DFT results

## CoNiSi2 [Pmn21], (100) slab, film thickness 4.7 Å
PBE results
vacuum work function: 4.80 eV